Simulation summary

Within PET-MAD-S 1.6 (machine-learned potential), CuAu3 (P6_3/mmc, no. 194) is found to have a mixing energy relative to Cu and Au in the P63/mmc structure of -10.89 meV atom⁻¹.